Computed values

## AlN(10-10), with one NH2 on each top Al and one H on each top N, band of the twist of NH2 bonded to Al and Hf (mixed with the bend of NH bonded to three Al; one mode per cell) at the reacting site after the step N-H* + N-Hf(NH2)3* → (N)2Hf(NH2)2* + NH3 (earlier: HfCl4 binds at N-H and loses Cl as HCl, then NH3 replaces the grafted group's Cl with NH2, releasing HCl (three times)), 0.9 nm² cell
GGA-PBEsol results
remark: not checked against measurements; the product may have lower forms
integrated IR absorption intensity per cell, polarised along the surface normal: 0.2 km/mol

## unsupported 8-cation-layer (101) slab cleaved from ferroelectric o-HfO₂ (Pca21), polarization along c, NH substituted for O on both surfaces, 1 per surface per 36 Å² cell
r2SCAN on r2SCAN+rVV10 geometries results
remark: not checked against measurements; includes the effect of the field from its faces' net charge; the bare film is only metastable; it may have no barrier to the lower form; only metastable
surface functionalization energy per O replaced by NH (from the bare film, reactant NH₃, byproduct H₂O, negative if downhill): 0.988 eV

## CuAu-I ordered GaInAs₂, S_As-V_In, ordered alloy, ground-state structure in each charge state
HSE results
remark: not checked against measurements
relaxation volume for q = -1, EF at the VBM: -27.8 Å3
relaxation volume in charge state -1 with the Fermi level at the conduction band minimum: -44.5 Å3
biaxial strain coefficient of the formation energy ((001) plane, tensile strain positive) in charge state -1, Fermi energy at the valence-band maximum: 226 meV/%
min ∂E_form/∂ε for uniaxial stress along tetragonal [100], tension positive, minimum taken over orientations, charge state q = -1, εF = VBM: 65 meV/%
max ∂E_form/∂ε for uniaxial stress along tetragonal [100], tension positive, maximum taken over orientations, charge state q = -1, εF = VBM: 156 meV/%

## cubic Y₂O₃, Co_Y, charge -2, spin 1, on the Y site with 6 O at a mean 2.28 Å, about C1 symmetry, nucleus: Co with 3 O at 2.01 to 2.09 Å, part of the defect and with the most spin
PBEsol on HSE06 geometries results
remark: transition-metal guests' couplings missed their lab check; the orbital term is left out, and may be large
⁵⁹Co isotropic hyperfine parameter a: -212 MHz
anisotropic ⁵⁹Co hyperfine parameter b (A∥ = a + 2b): -75.2 MHz

## reaction [Ru(C₂H₈N₂)₂(H₂O)₂]³⁺ + C₂H₈N₂ ⇌ [Ru(C₂H₈N₂)₃]³⁺ + 2 H₂O in aqueous solution, ligand, in any protonation state: ethylenediamine
ωB97M-V/SMD//B3LYP-D4 with no outer waters results
remark: this method missed its lab check; the method's mean absolute error on like measurements is 9.3 log units
decadic logarithm of the complexation constant at 25 °C: 20.1
standard free energy of reaction (ΔG°_r, 25 °C): -114.7 kJ/mol

## alpha-GaN, Li_Ga-Sc_Ga, charge 0, spin 1, about Cs symmetry, nucleus: N with 2 Ga at 1.89 Å, 1 Li at 1.94 Å and 1 Sc at 2.02 Å, 3.29 Å from the atom with the most spin
HSE results
l = 1 component of the spin population in the atom's PAW sphere: 0.072 electrons

## adsorbate-free InP(110), neutral B atom on In's site, A = 1.47 nm² per surface cell
rev-vdW-DF2//r2SCAN+rVV10 results
remark: r2SCAN+rVV10 missed its lab check
ΔE_seg(L6→L1, the top layer), negative for favourable segregation: -0.37 eV
segregation energy from the 6th to the 2nd atomic layer, negative if favorable: -0.29 eV
segregation energy from the 6th to the 3rd atomic layer, negative if favorable: -0.11 eV
energy change on moving the atom from the sixth to the fourth layer: -0.05 eV

## gaseous Re(SiHCl2)Cl4
ωB97M-V//ωB97X-D3(BJ) results
remark: the singlet is spin-contaminated, so the true gap may be twice this; strong spin-orbit coupling is left out
E(singlet) − E(triplet): 31.6 kJ/mol

## dimerized Si(100) (2×1) with a single Br chemisorbed on every dimer atom, one impact of a neutral 25 eV Xe atom, straight down the normal, aimed 0.93 Å off the Br atom sitting 2.1 Å above the top and 0.70 Å off the Si atom at the top, slab at 0 K, depth measured downward from the host's highest atom, negative above
r2SCAN molecular dynamics results
remark: one trajectory, not a mean
kinetic energy of the target slab 409.3 fs into the simulation: 5.89 eV
kinetic energy of the target slab 535.3 fs into the simulation: 6.60 eV

## Ga vacancy (V_Ga) near the Al₂O₃/Ga-terminated GaAs(001) interface, 9.0 Å into the GaAs from interface 2, the lower cation-terminated (001) face of GaAs against Al2O3, at a site bonded to 4 As
HSE results
remark: one site in one model; this method missed its lab check
75As isotropic hyperfine interaction at the main spin-bearing atom, charge state -1: 185.7 MHz

## α-cristobalite SiO₂(101) with a single-silanol surface concentration of 4.9 × 10¹⁴ cm⁻², reaction O-H* + GeH4 → O-GeH3* + H2 (first ligand exchange), in-plane supercell area of 1.63 nm²
HSE06-D3(BJ)//r2SCAN+rVV10 with a ωB97M-V cluster correction results
remark: not checked against measurements
reactant adsorption energy (negative if bound): -0.26 eV
net energy change from isolated reactants to isolated products: -0.25 eV
energy of the adsorbed products relative to the separated reactants, prior to desorption: -0.33 eV
energy of desorption of the volatile reaction product: 0.08 eV

## Mn_4 cluster on the bare TiSi₂(001) surface of the C54 phase, most favorable adsorption geometry found, cluster unreacted with the surface
RPBE results
remark: the same calculation in r2SCAN+rVV10 missed its lab check; rests on an intact structure that is metastable against reacting with the surface; its magnetic state differs between methods; the thin slab distorts; the surface is metastable, as it has a lower form
binding energy per atom relative to isolated adatoms (positive = bound): 0.50 eV
adatom detachment energy (one atom, final state an isolated adatom): 0.37 eV
cohesive energy per atom of the adsorbed cluster, including its bonding to the surface, vs. free atoms (positive = bound): 2.66 eV
ΔE of fission into supported clusters of size 2 and 2: 0.49 eV